Crystal  Case  Functional  Remark  Lowest unoccupied level of the slab (after the step, with any gaseous product gone, relative to vacuum) [eV]
amorphous SiO2 surface with 1.4 free OH/nm²  etch step (*O)SiF3 + H2O(g) → *OH + SiF3(OH)(g) (H2O breaking the last Si-O back bond; once the site has reacted with 2 HF), at the Si that starts bonded to F at 1.56, F at 1.57, F at 1.58 and O at 1.59 Å, whose 1.59 Å bond breaks, 1.45 nm² cell  HSE06-D3(BJ)//r2SCAN+rVV10  one patch of a glass that a learned potential made; one site of one small amorphous model; the surface is metastable, as it has a lower form  -1.99
H/Si0.5Ge0.5(100)-(2×1) at a coverage of one H on each dimer atom  etch step (*Ge)2(*SiH)Ge• + SF6(g) → (*Ge)2(*SiH)GeF + SF5(g) (the dangling bond taking F from SF6), 1.22 nm² cell  r2SCAN+rVV10  its k-points omit Γ, so the gap may be too wide; one random arrangement of the alloy  -3.73
hydroxylated monoclinic ZrO2(-111), with 4.5 bridging OH per nm²  reaction O-H* + Zr(MeCp)2Me(OMe) → O-Zr(MeCp)2Me* + MeOH (first ligand exchange), 1.33 nm² cell  HSE06-D3(BJ)//r2SCAN+rVV10  -  -1.48
amorphous InGaZnO4 with a surface OH density of 6.9 nm⁻²  reaction OH* + AcOH → OAc* + H2O (surface group's replacement), 1.16 nm² cell  HSE06-D3(BJ)//r2SCAN+rVV10  one patch of a glass that a learned potential made  -3.48